1. α-cristobalite SiO2(101) with 4.9 Q3 silanols (single Si-OH) per nm², reaction O-H* + Hf(MeCp)2Me(OMe) → O-Hf(MeCp)2(OMe)* + CH4 (first ligand exchange), in-plane supercell area 1.63 nm²: transition-state theory on r²SCAN+rVV10 (remark: this method missed its lab check on barriers; a higher saddle may lie on the way) lg(k/s⁻¹), adsorbed state → TS, at 100 °C 0.4, lg(k/s⁻¹), adsorbed state → TS, at 200 °C 3.0, lg(k/s⁻¹), adsorbed state → TS, at 300 °C 4.7, lg(k/s⁻¹), adsorbed state → TS, at 400 °C 5.9
2. Si(100)-(2×1), with one OH and one H on each dimer, and every OH on the same side of the row, reaction O-H* + InMe3 → O-InMe2* + CH4 (first ligand exchange), 1.18 nm² cell: transition-state theory on r²SCAN+rVV10 (remark: this method missed its lab check on barriers) log10(kf/s⁻¹) at 400 °C starting from the adsorbed pre-reaction complex 10.0
3. H-covered Si(110) surface, apart from the reacting sites, reaction Br* + H* → HBr(g) (recombinative desorption) at two bonded surface atoms (Si-Br and Ge-H), in-plane supercell area 1.25 nm²: transition-state theory on HSE06-D3(BJ)//r²SCAN+rVV10 with a ωB97M-V cluster correction (remark: r2SCAN+rVV10 missed its lab check on barriers; the products lie above the transition state) log10 of the rate constant in s⁻¹ at 400 °C -4.8, log10 of the rate constant in s⁻¹ at 600 °C -0.5, log10 of the rate constant in s⁻¹ at 800 °C 2.1, log10 of the rate constant in s⁻¹ at 1000 °C 3.9
4. β-Si3N4(0001) with 6.0 × 10¹⁴ NH2/cm² and 6.0 × 10¹⁴ NH/cm², etch step (*N)2(*NH)SiH + HF(g) + H2O(g) → (*N)2SiHF···*NH2 + H2O(g) (HF adding across the Si-N back bond (to *NH), with H2O as the proton's relay), A_cell = 1.50 nm²: transition-state theory on rev-vdW-DF2//r²SCAN+rVV10 (remark: r2SCAN+rVV10 missed its lab check on barriers; the products lie above the transition state) log₁₀[k(25 °C)/s⁻¹] for reaction from the adsorbed complex 1.0, log₁₀[k(250 °C)/s⁻¹] for reaction from the adsorbed complex 5.7, log₁₀[k(600 °C)/s⁻¹] for reaction from the adsorbed complex 8.2
5. Ge(100)-(2×1):H, one H per surface dimer atom, reaction Ge-H* + Hf(NEtMe)4 → Ge-Hf(NEtMe)3* + HNEtMe (ligand exchange on a hydrogen-ended surface), in-plane supercell area 1.28 nm²: transition-state theory on rev-vdW-DF2//r²SCAN+rVV10 (remark: not checked against measurements; a lower path may exist) lg(k/s⁻¹), adsorbed state → TS, at 100 °C 9.2, lg(k/s⁻¹), adsorbed state → TS, at 200 °C 9.9, lg(k/s⁻¹), adsorbed state → TS, at 300 °C 10.3, lg(k/s⁻¹), adsorbed state → TS, at 400 °C 10.6
6. H-terminated Si0.75Ge0.25(001)-(2×1) apart from the reaction site, pseudomorphically strained to Si (−1.0%), reaction Cl* + H* → HCl(g) (recombinative desorption) at the two atoms of one dimer (Si-Cl and Si-H), in-plane supercell area 2.36 nm²: transition-state theory on r²SCAN+rVV10 (remark: this method missed its lab check on barriers; one random arrangement of the alloy; the products lie above the transition state; the saddle may be that of another motion) log10 of the rate constant in s⁻¹ at 400 °C -6.3, log10 of the rate constant in s⁻¹ at 600 °C -1.4, log10 of the rate constant in s⁻¹ at 800 °C 1.7, log10 of the rate constant in s⁻¹ at 1000 °C 3.7
7. H-covered 4H-SiC(0001) with bilayer steps, reaction SiH2(g) + H* → SiH3* (insertion in a surface bond) at a surface C atom at a step's edge, 2.62 nm² cell: transition-state theory on HSE06-D3(BJ)//r²SCAN+rVV10 (remark: not checked against measurements; a barrierless path may exist) lg(k/s⁻¹), adsorbed state → TS, at 1100 °C 9.6
8. HfF4(100) with a single HfF4 unit added, ligand transfer F* + Si(CH3)4 → CH3* + SiF(CH3)3, which hands CH3 to the added Hf atom (originally bonded to 6 F), 1.52 nm² slab cell: transition-state theory on ωB97M-V//r²SCAN+rVV10 (remark: r2SCAN+rVV10 missed its lab check on barriers) log10 of the rate coefficient in s⁻¹ for crossing the activation barrier from the adsorbed state, 150 °C -4.4, log10 of the rate coefficient in s⁻¹ for crossing the activation barrier from the adsorbed state, 250 °C -1.2, log10 of the rate coefficient in s⁻¹ for crossing the activation barrier from the adsorbed state, 350 °C 1.0